DFT results

With DFT (r2SCAN), we obtain for Cd2GeP4 (Pnma) a mh* along c of 0.52 mₑ, a hole effective mass along [100] of 0.53 mₑ and a hole effective mass along [010] of 1.4 mₑ.

With r2SCAN+rVV10, we obtain for CsGdSe4 (P4/nbm, tetragonal) a mh* (ab plane) of 0.35 mₑ.

With r2SCAN+rVV10, we obtain for C18H14ClN3 (P-1) a mh* (6° from b) of 2.2 mₑ and a mh at 16° to [100] of 3.1 mₑ.

Calculations on NiRh2F12 (P-1, triclinic) with r2SCAN+U+rVV10 yield a mh* (3° from b) of 16 mₑ and a hole effective mass along a direction 8° from [10−1] of 42 mₑ.

Calculations on CaZn2F6 (P-31m, trigonal) with DFT (r2SCAN) yield a mh* (ab plane) of 4.0 mₑ and a mh* along c of 19 mₑ.

With r2SCAN+rVV10, we obtain for KPu4Br8 (R-3m) a mh* (ab plane) of 45 mₑ.

With r2SCAN+rVV10, we obtain for CdThBr6 (R-3, rhombohedral) a mh* (ab plane) of 4.0 mₑ and a mh* along c of 3.8 mₑ.

Calculations on Sr2UMoO6 (P2_1/c, monoclinic) with r2SCAN+U yield a mh at 16° to the (001) plane normal of 1.9 mₑ, a hole effective mass along [010] of 2.1 mₑ and a mh at 16° to [100] of 2.3 mₑ.

With r2SCAN+rVV10, we obtain for HgGa4As4Se (R3m, rhombohedral) a mh* (ab plane) of 0.33 mₑ and a mh* along c of 1.4 mₑ.

With r2SCAN+rVV10, we obtain for Cd(N2H5)2(SO4)2 (P-1) a mh at 21° to the (001) plane normal of 1.5 mₑ, an effective hole mass at 15 degrees from the direction perpendicular to the a–c plane of 4.7 mₑ and a mh at 8° to [100] of 10 mₑ.

Calculations on GaVO3 (Pnma, orthorhombic) with r2SCAN+U yield a mh* along c of 2.9 mₑ, a hole effective mass along [100] of 3.6 mₑ and a hole effective mass along [010] of 16 mₑ.

With r2SCAN+rVV10, we obtain for C9H10Br2N2O3 (P-1) a hole effective mass along a direction 13° from [101] of 5.8 mₑ and a mh at 18° to [100] of 16 mₑ.

Calculations on LuFeTeO6 (P-31c, trigonal) with r2SCAN+U yield a mh* (ab plane) of 7.5 mₑ and a mh* along c of 28 mₑ.

Calculations on Sr7Ag2Al6F34 (C2/m, monoclinic) with DFT (r2SCAN) yield a mh* along c of 18 mₑ.

Calculations on Li3AmO4 (I4/mmm, tetragonal) with DFT (r2SCAN) yield a mh* (ab plane) of 7.6 mₑ and a mh* along c of 12 mₑ.

Calculations on MnTl2SiPo4 (I-42m, tetragonal) with r2SCAN+rVV10 yield a mh* (ab plane) of 0.60 mₑ and a mh* along c of 2.4 mₑ.

With r2SCAN+rVV10, we obtain for C13H19N3O5 (P21) a hole effective mass along [100] of 2.7 mₑ and a hole effective mass along [010] of 3.9 mₑ.

With r2SCAN+rVV10, we obtain for Cs5AgO2Te (P4/mmm, tetragonal) a mh* (ab plane) of 1.3 mₑ and a mh* along c of 29 mₑ.

With DFT (r2SCAN), we obtain for delafossite copper scandium oxide (R-3m, rhombohedral) a mh* (ab plane) of 1.7 mₑ and a mh* along c of 5.9 mₑ.

Calculations on Na3AlV2O8 (P-3m1) with DFT (r2SCAN) yield a mh* (ab plane) of 1.9 mₑ and a mh* along c of 12 mₑ.

With r2SCAN+rVV10, we obtain for Cs3TbY2S6 (C2/m, monoclinic) a hole effective mass along [100] of 0.74 mₑ, a hole effective mass along [010] of 0.74 mₑ and an out-of-plane hole effective mass (⊥ ab) of 4.7 mₑ.

With DFT (r2SCAN), we obtain for SrTc2O8 (R-3, rhombohedral) a mh* (ab plane) of 7.6 mₑ and a mh* along c of 14 mₑ.

With r2SCAN+rVV10, we obtain for AgBrCl2 (R-3m, rhombohedral) a mh* (ab plane) of 1.5 mₑ and a mh* along c of 0.98 mₑ.

Calculations on AgF (silver fluoride) (P6_3/mmc, hexagonal) with DFT (r2SCAN) yield a mh* (ab plane) of 11 mₑ and a mh* along c of 1.2 mₑ.

Calculations on Li2CaGeBr6 (C2/c, monoclinic) with r2SCAN+rVV10 yield a hole effective mass along a direction 11° from [10−1] of 1.6 mₑ, a hole effective mass along [010] of 4.5 mₑ and a hole effective mass along a direction 21° from [101] of 4.8 mₑ.

Calculations on La2ThS5 (Pnma, orthorhombic) with DFT (r2SCAN) yield a mh* along c of 0.74 mₑ, a hole effective mass along [100] of 0.87 mₑ and a hole effective mass along [010] of 1.0 mₑ.

With r2SCAN+U, we obtain for CrTaO4 (chromium tantalate) (I4_1md, tetragonal) a mh* (ab plane) of 5.9 mₑ and a mh* along c of 8.0 mₑ.

Calculations on K3Y(PO4)2 (P-3m1) with DFT (r2SCAN) yield a mh* (ab plane) of 8.7 mₑ and a mh* along c of 5.4 mₑ.

With DFT (r2SCAN), we obtain for NaCd2InO4 (I-42m, tetragonal) a mh* (ab plane) of 2.0 mₑ and a mh* along c of 2.3 mₑ.

With DFT (r2SCAN), we obtain for La2AgF8 (C2/m, monoclinic) a hole effective mass along [010] of 6.7 mₑ and a hole effective mass along [100] of 14 mₑ.

With r2SCAN+rVV10, we obtain for BaSe3 (barium triselenide) (Pc, monoclinic) a mh at 3° to [100] of 0.32 mₑ, a mh at 3° to the (001) plane normal of 1.4 mₑ and a hole effective mass along [010] of 4.2 mₑ.

With r2SCAN+rVV10, we obtain for Sr2ZnSbAs (Cmc21) a hole effective mass along [100] of 0.11 mₑ, a hole effective mass along [010] of 0.57 mₑ and a mh* along c of 0.64 mₑ.